Simulation summary

At the r2SCAN level, Ca₂HgZnS₄ (R3m) shows a crystal density of 3.701 g/cm³, a mean nearest-neighbour distance of 2.530 angstrom, a unit-cell parameter a of 4.179 angstrom, a c-axis length of 42.21 angstrom and a mean distance d_avg of the 4 nearest atoms from the Ca site of 2.670 angstrom. At the PBEsol level, Mn₄Al₃Ge (P4/mmm) shows a crystal density of 6.316 g/cm³, a mean nearest-neighbour distance of 2.505 angstrom, a unit-cell parameter a of 2.859 angstrom, a c-axis length of 12.01 angstrom and an average distance from the Mn site to the atoms in its nearest-neighbour shell of 2.617 angstrom. At the r2SCAN level, NaS₂F₂ (C2/m) shows a crystal density of 2.539 g/cm³, a mean nearest-neighbour distance of 2.028 angstrom, a unit-cell parameter a of 6.658 angstrom, a unit-cell parameter b of 3.155 angstrom, a c-axis length of 8.402 angstrom and an angle β between the conventional lattice vectors a and c of 112.0 °. At the r2SCAN level, CrGe (P213) (+0.5% biaxial strain in the (001) plane) shows a crystal density of 7.387 g/cm³, a mean nearest-neighbour distance of 2.473 angstrom, a min. Ge–1NN distance of 2.473 angstrom, a maximum distance from Ge to its first-shell neighbors of 2.991 angstrom and a perpendicular strain ε_⊥ along the (001) normal of -0.238 %. At the r2SCAN level, ScCdAu₄ (F4̄3m) shows a crystal density of 13.60 g/cm³, a mean nearest-neighbour distance of 2.890 angstrom, a unit-cell parameter a of 7.729 angstrom and a mean distance d_avg of the 6 nearest atoms from the Au site of 2.733 angstrom. At the r2SCAN level, PbGeSi₄ (Imm2) shows a crystal density of 4.657 g/cm³, a mean nearest-neighbour distance of 2.438 angstrom, a unit-cell parameter a of 4.021 angstrom, a unit-cell parameter b of 4.026 angstrom, a c-axis length of 17.27 angstrom and a mean distance d_avg of the 4 nearest atoms from the Pb site of 2.609 angstrom. At the r2SCAN+D3(BJ) level, GeAlSbSe (P3m1) shows a crystal density of 4.535 g/cm³, a mean nearest-neighbour distance of 2.490 angstrom, a unit-cell parameter a of 3.933 angstrom, a c-axis length of 8.209 angstrom and a mean distance d_avg of the 4 nearest atoms from the Al site of 2.472 angstrom. According to r2SCAN, Zr₄IrGa (I422) has a crystal density of 8.652 g/cm³, a mean nearest-neighbour distance of 2.800 angstrom, a unit-cell parameter a of 6.667 angstrom, a c-axis length of 5.414 angstrom and a mean distance d_avg of the 10 nearest atoms from the Ir site of 2.819 angstrom. According to r2SCAN, Ir₂ZnSi (P4/mmm) has a crystal density of 14.88 g/cm³, a mean nearest-neighbour distance of 2.542 angstrom, a unit-cell parameter a of 2.868 angstrom, a c-axis length of 6.487 angstrom and a mean distance d_avg of the 8 nearest atoms from the Si site of 2.484 angstrom. At the r2SCAN level, Zn₂Sn₂AsBiSb₂ (C2) shows a crystal density of 6.078 g/cm³, a mean nearest-neighbour distance of 2.592 angstrom, a unit-cell parameter a of 13.97 angstrom, a unit-cell parameter b of 6.245 angstrom, a c-axis length of 6.266 angstrom and an angle β between the conventional lattice vectors a and c of 116.5 °. According to r2SCAN, MgHfIrAl (F4̄3m) has a crystal density of 10.52 g/cm³, a mean nearest-neighbour distance of 2.787 angstrom, a unit-cell parameter a of 6.435 angstrom and a mean distance d_avg of the 8 nearest atoms from the Al site of 2.787 angstrom. According to PBEsol, AuCuInGaSe4 (I-4) has a crystal density of 6.558 g/cm³, a mean nearest-neighbour distance of 2.445 angstrom, a unit-cell parameter a of 5.810 angstrom, a c-axis length of 11.41 angstrom and a mean bond length at the Se site for 4-fold coordination of 2.505 angstrom. According to r2SCAN, Sn5S4Te (R-3m) has a crystal density of 5.439 g/cm³, a mean nearest-neighbour distance of 2.940 angstrom, a unit-cell parameter a of 4.193 angstrom, a c-axis length of 51.09 angstrom and a mean distance d_avg of the 6 nearest atoms from the Sn site of 2.962 angstrom. At the r2SCAN level, ScNiGe (P6̄2m) shows a crystal density of 6.380 g/cm³, a mean nearest-neighbour distance of 2.560 angstrom, a unit-cell parameter a of 6.358 angstrom, a c-axis length of 3.931 angstrom and a mean distance d_avg of the 12 nearest atoms from the Ni site of 2.769 angstrom. At the PBEsol level, SrHfPd₂ (P4/mmm) shows a crystal density of 9.411 g/cm³, a mean nearest-neighbour distance of 2.911 angstrom, a unit-cell parameter a of 3.385 angstrom, a c-axis length of 7.374 angstrom and a mean distance d_avg of the 8 nearest atoms from the Sr site of 3.298 angstrom. At the r2SCAN level, ScRhH6 (R-3m) shows a crystal density of 4.369 g/cm³, a mean nearest-neighbour distance of 1.712 angstrom, a unit-cell parameter a of 4.208 angstrom, a c-axis length of 11.45 angstrom and a mean distance d_avg of the 12 nearest atoms from the Sc site of 2.308 angstrom. According to r2SCAN, Ba2LuO3F (P4/nmm) has a crystal density of 6.827 g/cm³, a mean nearest-neighbour distance of 2.331 angstrom, a unit-cell parameter a of 4.289 angstrom, a c-axis length of 13.66 angstrom and a mean distance d_avg of the 5 nearest atoms from the Lu site of 2.157 angstrom. At the PBEsol level, Ba2MgS3 (Immm) shows a crystal density of 4.044 g/cm³, a mean nearest-neighbour distance of 2.855 angstrom, a unit-cell parameter a of 4.140 angstrom, a unit-cell parameter b of 6.163 angstrom, a c-axis length of 12.72 angstrom and a mean distance d_avg of the 6 nearest atoms from the Mg site of 2.837 angstrom. At the r2SCAN level, CdHg₂In₃Sb₃O₃ (Cm) shows a crystal density of 5.796 g/cm³, a mean nearest-neighbour distance of 2.211 angstrom, a unit-cell parameter a of 7.952 angstrom, a unit-cell parameter b of 13.94 angstrom, a c-axis length of 7.315 angstrom and an angle β between the conventional lattice vectors a and c of 116.1 °. At the r2SCAN level, In₂Ga₃BN₆ (Pmm2) shows a crystal density of 6.374 g/cm³, a mean nearest-neighbour distance of 1.936 angstrom, a unit-cell parameter a of 3.151 angstrom, a unit-cell parameter b of 3.152 angstrom, a c-axis length of 14.00 angstrom and a mean distance d_avg of the 4 nearest atoms from the N site of 1.968 angstrom. According to r2SCAN, MnFeNi₄Cu₂N₂ (I4/mmm) (remark: not the ground state) has a crystal density of 7.821 g/cm³, a mean nearest-neighbour distance of 2.028 angstrom, a unit-cell parameter a of 5.270 angstrom, a c-axis length of 7.655 angstrom, a mean bond length at the Mn site for 2-fold coordination of 1.934 angstrom and a mean bond length at the Fe site for 2-fold coordination of 1.894 angstrom. According to r2SCAN, ScPdSn (P63mc) has a crystal density of 7.483 g/cm³, a mean nearest-neighbour distance of 2.753 angstrom, a unit-cell parameter a of 4.531 angstrom, a c-axis length of 6.741 angstrom and a mean distance d_avg of the 7 nearest atoms from the Pd site of 2.792 angstrom. According to r2SCAN, ZrHf2O6 (Cm) has a crystal density of 7.686 g/cm³, a mean nearest-neighbour distance of 2.009 angstrom, a unit-cell parameter a of 10.52 angstrom, a unit-cell parameter b of 3.790 angstrom, a c-axis length of 6.767 angstrom and an angle β between the conventional lattice vectors a and c of 119.4 °. At the r2SCAN level, In₅N₄Sb (I4̄) shows a crystal density of 6.807 g/cm³, a mean nearest-neighbour distance of 2.238 angstrom, a unit-cell parameter a of 8.266 angstrom, a c-axis length of 5.368 angstrom and a mean distance d_avg of the 4 nearest atoms from the N site of 2.205 angstrom.